DFT results

We ran PBEsol on a (110) slab of LaInOSe2 [Aem2, orthorhombic] (7.9 Å film) and found that its surface energy is 0.63 J/m².
We ran PBEsol on HfNbCSn [P63mc, hexagonal] and found that its density of states within about 0.2 eV of the Fermi level is 0.518 states/eV per atom, its shear modulus (Hill average) is 78.28 GPa, its Young's modulus (Hill average) is 202.6 GPa, its elastic constant C11 is 240.4 GPa, its elastic constant C12 is 132.4 GPa and its elastic constant C13 is 111.3 GPa.
We ran r²SCAN on the point defect V(Ba)⁰ (site 1 of 2) in Ba3ScHf2O9 [P-3m1, trigonal] (30-atom cell, from the pure elements) and found that its formation energy is 10.18 eV.
We ran PET-OMAD-S (machine-learned potential) on the point defect P(i)⁰ in copper diphosphide (CuP2) [P21/c, monoclinic] (24-atom cell, Cu-rich) and found that its formation energy is 2.60 eV.
We ran r2SCAN-L on Zr2PtSi2 [Immm, orthorhombic] and found that its density of states within about 0.2 eV of the Fermi level is 0.560 states/eV per atom.
We ran EV93 on a thin (001)-oriented layer of FeNi2 (about 9 Å thick, with Pt for the outermost Fe) and found that its density of states within about 0.2 eV of the Fermi level is 0.955 states/eV per atom, its spin polarisation near the Fermi level is -54.96 % and its largest spin moment on one atom is 2.841 μB.
When Ta3NbCo2Si4 [C2] is calculated with r²SCAN, the bulk modulus is 236 GPa.
When a (100) slab of Zr2Rh2Au [P4/mbm, tetragonal] (3.7 Å film) is calculated with HSE06, the calculated band gap is 0.00 eV.
We ran r²SCAN on a thin (101)-oriented layer of Ti3RuZn2 (about 9 Å thick ({310} on the underlying cubic axes), with Zr for the outermost Ti) and found that its magnetic moment is 0.15 μB per atom.
When Sn2Ge3 [Cm] is calculated with r2SCAN+SOC, the density of states within about 0.4 eV of the Fermi level is 0.043 states/eV per atom.
Experiment gives bulk V2O5 (Pmmn) a band gap of 2.1 eV. We ran HSE06 on a (100) slab of alpha-vanadium pentoxide [Pmmn, orthorhombic] (3.5 Å film) and found that its calculated band gap is 4.52 eV.
When HgMg2CdTe4 [Cm, monoclinic] is calculated with PBEsol, the mean distance from Mg to its 4 nearest neighbours is 2.789 Å.
When Fe4Pt3Pd2 [C2/m, monoclinic] is calculated with SevenNet-l3i5 (machine-learned potential) (remark: doubtful: it relaxed to a cell whose proportions differ from the given one's by over 8%), the shear modulus (Hill average) is 59.46 GPa, the Young's modulus (Hill average) is 162.3 GPa, the Poisson's ratio (Hill average) is 0.365, the longitudinal speed of sound in a polycrystal is 4.555 km/s, the transverse speed of sound in a polycrystal is 2.100 km/s and the elastic Debye temperature is 292.4 K.
When a (010) slab of Mn2HfWO8 [Cmmm, orthorhombic] (7.0 Å film) is calculated with HSE06 (remark: not the ground state), the calculated band gap is 3.03 eV.
We ran LDA on the point defect Ta(Zr) in B1 zirconium nitride (1 in 27) and found that its density of states within about 0.4 eV of the Fermi level is 0.329 states/eV per atom.
We ran r²SCAN on a (100) slab of Hf6C3N2O [C2/m, monoclinic] (6.8 Å film) and found that its mean distance to the nearest neighbour is 2.219 Å, its distance between the film's outermost nuclei is 4.679 Å and its shortest distance between two atoms is 2.179 Å.
When a (001) slab of Sc2ZnN [Cmcm, orthorhombic] (6.6 Å film) is calculated with HSE06, the density of states within about 0.2 eV of the Fermi level is 0.631 states/eV per atom.
We ran PBEsol+DMFT on the point defect V(Co)⁰ (next to 12 Co) in IrCo7 [Fm-3m, cubic] (32-atom cell) and found that its largest lasting moment of a d shell in the paramagnet is 1.093 μB and its largest instantaneous moment of a d shell is 1.736 μB.
When Co substituting for Ni in NiGa5 [I4/mcm] (1 in 4) is calculated with HSE06 (remark: doubtful), the density of states within about 0.4 eV of the Fermi level is 0.254 states/eV per atom.
When a thin (001)-oriented layer of Mg2Pd4Sn3 (about 9 Å thick ({0001} on the underlying hexagonal axes), with Pb for the outermost Sn) is calculated with optB88-vdW, the work function is 4.33 eV.
When CsRbIn2Br4 [C2, monoclinic] is calculated with LAK (remark: doubtful: it includes the strain energy of another functional's geometry), the energy of mixing from CsInBr2 and RbInBr2 in the C2/c structure is 4.956 meV/atom.
We ran MS-PBEl on the point defect Ge(As) in Ag3AsSe4 [P-43m, cubic] (1 in 4) (remark: doubtful: it includes the strain energy of another functional's geometry) and found that its substitution energy is -0.75 eV.
When the point defect V(Al)⁰ (next to 8 Al, 1 Mo, 1 Ti and 2 W) in TiWMoAl9 [Fmm2, orthorhombic] (36-atom cell, from the pure elements) is calculated with r²SCAN, the formation energy is 0.89 eV.
We ran r2SCAN+rVV10 on a (100) slab of ordered AlP0.6Sb0.4 [Imm2, orthorhombic] (6.1 Å film) (remark: doubtful: it includes the strain energy of another functional's geometry) and found that its surface energy is 0.96 J/m².
We ran LAK on the point defect V(Ir)⁰ in IrRh2Al3 [P4/mmm, tetragonal] (24-atom cell, from the pure elements) (remark: doubtful: it includes the strain energy of another functional's geometry) and found that its formation energy is 2.03 eV.
We ran r²SCAN on B20 nickel monosilicide [P213, cubic] and found that its density of states within about 0.4 eV of the Fermi level is 0.327 states/eV per atom.
When Se substituting for S in Hg2STe [I-42d] (1 in 8) is calculated with HSE03, the calculated gap between filled and empty levels is 0.000 eV.
We ran r²SCAN on Tl substituting for Hg (site 4 of 5) in MgHg5SeTe5 [Cm] (20% Tl) and found that its lattice constant a is 20.14 Å, its lattice constant b is 4.631 Å, its lattice constant c is 9.333 Å, its mean distance from the doped site to its 4 nearest neighbours is 2.997 Å and its change in volume per atom is 3.643 %.
We ran HSE06 on a (010) slab of TiV2C2 [Immm, orthorhombic] (8.0 Å film) and found that its density of states within about 0.2 eV of the Fermi level is 0.322 states/eV per atom.
We ran PBEsol on RuCo2Ni2Al5 [Cm, monoclinic] (remark: doubtful: it relaxed to a cell whose proportions differ from the given one's by over 8%) and found that its formation energy is -0.63 eV per atom.
When the (110) surface of RuPdGa2 [P4/mmm] (6.5 Å film) is calculated with PBEsol, the density of states within about 0.2 eV of the Fermi level is 0.543 states/eV per atom.
When the point defect V(Pt)⁰ (site 4 of 4) in Mg2Pt9Ni [P4/mmm, tetragonal] (48-atom cell) is calculated with r²SCAN, the density of states within about 0.4 eV of the Fermi level is 0.812 states/eV per atom, the spin polarisation near the Fermi level is -11.83 % and the largest spin moment on one atom is 1.071 μB.